{"compound": "Hf₄InNb₄Zn", "space_group": "#65", "method": "PBEsol", "mean distance from Zn to its 14 nearest neighbours [Å]": 3.148}